Al [Fm3̄m], interstitial B diffusion, exposed to B₂H₆ and H₂ at 1 bar each, extrapolated from infinite dilution, ignoring compound formation | r²SCAN + harmonic transition-state theory (remark: this method missed its lab check on diffusivities; beyond the dilute limit, so only a formal value) | base-10 logarithm of the permeability in atoms per meter per second at 800 °C: 16.8